Computed values

InBN2 in P3m1 was studied in PET-OMat-S (machine-learned potential) (remark: without LO-TO splitting), where its ω_max(Γ) equals 1190 cm⁻¹.
AgAsO2 in C2 (under uniaxial strain of +1.5% in the [001] direction, other dimensions fixed) was studied in HSE06@PBE, where its calculated lowest direct band-gap energy E_dir equals 3.895 eV.